Calculated properties

α-quartz SiO2(0001) with 9.7 geminal silanols per nm², etch step (*O)2SiF(OH) + HF(g) + NH3(g) → (*O)2SiF2 + H2O(g) + NH3(g) (HF replacing OH, with NH3 as the proton's relay), 1.44 nm² cell by transition-state theory on HSE06-D3(BJ)//r2SCAN+rVV10 with a ωB97M-V cluster correction (remark: r2SCAN+rVV10 missed its lab check on barriers; a higher saddle may lie on the way; a lower adsorbed state, with the proton already passed, may exist; a proton is already shared or passed in the adsorbed state; the products lie above the transition state; the saddle covers only a later part of the step; the saddle may be that of another motion) → base-10 logarithm of the first-order rate constant in s⁻¹ for reaction of the adsorbed reactant at 25 °C 4.9, base-10 logarithm of the first-order rate constant in s⁻¹ for reaction of the adsorbed reactant at 250 °C 8.9, base-10 logarithm of the first-order rate constant in s⁻¹ for reaction of the adsorbed reactant at 600 °C 11.1
Ge(100)-(2×1), with one H on each dimer atom, etch step (*Ge)2(*GeH)GeH + H2O(g) + H2O(g) → (*Ge)2GeH(OH) + *GeH2 + H2O(g) (H2O breaking the Ge-Ge dimer bond, with a second H2O as the proton's relay), 1.28 nm² cell by transition-state theory on rev-vdW-DF2//r2SCAN+rVV10 (remark: r2SCAN+rVV10 missed its lab check on barriers) → base-10 logarithm of the first-order rate constant in s⁻¹ for reaction of the adsorbed reactant at 25 °C -5.7, base-10 logarithm of the first-order rate constant in s⁻¹ for reaction of the adsorbed reactant at 250 °C 1.5, base-10 logarithm of the first-order rate constant in s⁻¹ for reaction of the adsorbed reactant at 600 °C 5.3
Si0.5Ge0.5(100)(2×1) with one Cl per dimer atom, etch step (*Si)SiCl3 → *SiCl + SiCl2(g) (SiCl2 leaving; once the site has reacted with 2 Cl2), surface area of 1.22 nm² per cell by transition-state theory on RPBE//r2SCAN+rVV10 (remark: r2SCAN+rVV10 missed its lab check on barriers; includes the strain of a crowded layer; one random arrangement of the alloy; the products lie above the transition state) → log10(k/s⁻¹) for barrier crossing at 25 °C 4.6, log10(k/s⁻¹) for barrier crossing at 250 °C 8.3, log10(k/s⁻¹) for barrier crossing at 600 °C 10.3
otherwise clean Si(001)-2×1, reaction AsH* → As* + H* (decomposition of an adsorbed fragment; the group's H moves to a surface Si atom that is two bonds from its site) bridging the two atoms of one dimer (Si and Si), 2.36 nm² cell by transition-state theory on r2SCAN+rVV10 (remark: this method missed its lab check on barriers; a spin crossing wasn't calculated; the path was followed in a higher electronic state) → log10(k/s⁻¹) at 400 °C 7.5, log10(k/s⁻¹) at 600 °C 8.7, log10(k/s⁻¹) at 800 °C 9.5, log10(k/s⁻¹) at 1000 °C 10.0
F/NH-terminated β-Si3N4(0001) (6.0 F/nm², 6.0 NH/nm²), etch step (*N)2(*NH)SiF + HF(g) + H2O(g) → (*N)2SiF2···*NH2 + H2O(g) (HF adding across the Si-N back bond (to *NH), with H2O as the proton's relay), simulation cell of 1.50 nm² by transition-state theory on r2SCAN+rVV10 (remark: this method missed its lab check on barriers) → base-10 logarithm of the first-order rate constant in s⁻¹ for reaction of the adsorbed reactant at 25 °C -11.0, base-10 logarithm of the first-order rate constant in s⁻¹ for reaction of the adsorbed reactant at 250 °C -2.1, base-10 logarithm of the first-order rate constant in s⁻¹ for reaction of the adsorbed reactant at 600 °C 2.5
otherwise hydrogen-terminated 4H-SiC(0001) surface with steps one bilayer high, reaction F* + H* → HF(g) (recombinative desorption) at an atom of a step's edge and a top atom bonded to it (C-F and Si-H), A = 2.62 nm² per surface cell by transition-state theory on r2SCAN+rVV10 (remark: this method missed its lab check on barriers) → log10(k/s⁻¹) at 1100 °C 2.4, log10(k/s⁻¹) at 1350 °C 4.2, log10(k/s⁻¹) at 1600 °C 5.6